Computed values

compound  space group  case  theory  remark  result
tetragonal scheelite BiVO4  I41/a  F on O's site  r²SCAN with HSE06 band edges  -  zero-phonon line for hole capture in charge state 0 2.19 eV; reorganisation energy λ for hole capture by a centre of charge 0 0.82 eV; average phonon energy for hole capture in charge state 0 72 meV; classical NMP hole-capture barrier (initial charge state 0) 0.57 eV; E_em (radiative h⁺ capture, initial charge 0) 1.37 eV; full width at half maximum of the emission band at 300 K for hole capture at charge 0 0.61 eV
orthorhombic O₃PbZr  -  antisite Pb on the Zr sublattice  r²SCAN with HSE06 band edges  -  E_ZPL (electron capture, initial charge -1) 2.24 eV; E_rel (e⁻ capture at q = -1) 1.03 eV; avg. phonon energy (e⁻ capture at q = -1) 62 meV; lower limit of the Huang-Rhys parameter for electron capture at q = -1 16.4; classical NMP barrier (e⁻ capture, initial charge state -1) 0.36 eV; free-to-bound emission peak (radiative electron capture, initial q = -1) 1.21 eV
As₂Mg  I4₁22, no. 98  C replacing As  r²SCAN with HSE06 band edges  -  E_ZPL (electron capture, initial charge 0) 0.94 eV; E_rel (e⁻ capture at q = 0) 0.32 eV; avg. phonon energy (e⁻ capture at q = 0) 42 meV; lower limit of the Huang-Rhys parameter for electron capture at q = 0 7.6; classical NMP barrier (e⁻ capture, initial charge state 0) 0.30 eV; free-to-bound emission peak (radiative electron capture, initial q = 0) 0.62 eV
ClH₂O₆RbSe₂Zn  P2/c, no. 13  Cl vacancy  r²SCAN with HSE06 band edges  -  zero-phonon line for hole capture in charge state 0 4.18 eV; reorganisation energy λ for hole capture by a centre of charge 0 1.92 eV; average phonon energy for hole capture in charge state 0 49 meV; classical NMP hole-capture barrier (initial charge state 0) 0.67 eV; E_em (radiative h⁺ capture, initial charge 0) 2.27 eV; full width at half maximum of the emission band at 300 K for hole capture at charge 0 0.84 eV
zinc-blende AlAs  F-43m  Ti on Al's site  r²SCAN with HSE06 band edges  -  E_ZPL (electron capture, initial charge +1) 1.08 eV; E_rel (e⁻ capture at q = +1) 0.16 eV; avg. phonon energy (e⁻ capture at q = +1) 41 meV; lower limit of the Huang-Rhys parameter for electron capture at q = +1 3.8; classical NMP barrier (e⁻ capture, initial charge state +1) 1.38 eV; free-to-bound emission peak (radiative electron capture, initial q = +1) 0.93 eV
sapphire (Al₂O₃)  -  Mg replacing Al  HSE  further charges may be stable  E_ZPL (electron capture, initial charge 0) 7.38 eV; E_rel (e⁻ capture at q = 0) 1.39 eV; avg. phonon energy (e⁻ capture at q = 0) 76 meV; lower limit of the Huang-Rhys parameter for electron capture at q = 0 18.4; classical NMP barrier (e⁻ capture, initial charge state 0) 6.43 eV; free-to-bound emission peak (radiative electron capture, initial q = 0) 5.98 eV
alpha-PbO2-type GeO₂  -  N replacing O  r²SCAN with HSE06 band edges  -  zero-phonon line for hole capture in charge state -1 2.88 eV; reorganisation energy λ for hole capture by a centre of charge -1 1.11 eV; average phonon energy for hole capture in charge state -1 65 meV; lower bound on the HR factor for hole capture at charge -1 17.2; classical NMP hole-capture barrier (initial charge state -1) 0.70 eV; E_em (radiative h⁺ capture, initial charge -1) 1.77 eV
Lu₂O₄Sr  Pnma, no. 62  Zr replacing Lu, Wyckoff site 4c, atomic coordinates 0.08, 0.25, 0.89  r²SCAN with HSE06 band edges  further charges may be stable  zero-phonon line for hole capture in charge state 0 4.62 eV; reorganisation energy λ for hole capture by a centre of charge 0 0.98 eV; average phonon energy for hole capture in charge state 0 63 meV; lower bound on the HR factor for hole capture at charge 0 15.6; classical NMP hole-capture barrier (initial charge state 0) 3.35 eV; E_em (radiative h⁺ capture, initial charge 0) 3.63 eV
HfSiO4  I41/amd  interstitial C  r²SCAN with HSE06 band edges  further charges may be stable  zero-phonon line for hole capture in charge state -1 4.07 eV; reorganisation energy λ for hole capture by a centre of charge -1 1.38 eV; E_em (radiative h⁺ capture, initial charge -1) 2.69 eV; full width at half maximum of the emission band at 300 K for hole capture at charge -1 0.78 eV
MgO₆P₂  C2/c, no. 15  O vacancy, 8f site at (0.03, 0.38, 0.4)  r²SCAN with HSE06 band edges  further charges may be stable  E_ZPL (electron capture, initial charge +1) 5.71 eV; E_rel (e⁻ capture at q = +1) 2.01 eV; avg. phonon energy (e⁻ capture at q = +1) 89 meV; lower limit of the Huang-Rhys parameter for electron capture at q = +1 22.6; classical NMP barrier (e⁻ capture, initial charge state +1) 1.69 eV; free-to-bound emission peak (radiative electron capture, initial q = +1) 3.69 eV
rutile O₂Ti  -  Pd replacing Ti  r²SCAN with HSE06 band edges  further charges may be stable  zero-phonon line for hole capture in charge state -1 2.00 eV; reorganisation energy λ for hole capture by a centre of charge -1 0.77 eV; average phonon energy for hole capture in charge state -1 80 meV; lower bound on the HR factor for hole capture at charge -1 9.6; classical NMP hole-capture barrier (initial charge state -1) 0.50 eV; E_em (radiative h⁺ capture, initial charge -1) 1.24 eV
B₂O₄Pd  I-42d, no. 122  Er replacing Pd, 4a (0, 0, 0)  r²SCAN with HSE06 band edges  further charges may be stable  zero-phonon line for hole capture in charge state 0 2.19 eV; reorganisation energy λ for hole capture by a centre of charge 0 0.57 eV; average phonon energy for hole capture in charge state 0 96 meV; lower bound on the HR factor for hole capture at charge 0 5.9; classical NMP hole-capture barrier (initial charge state 0) 1.15 eV; E_em (radiative h⁺ capture, initial charge 0) 1.62 eV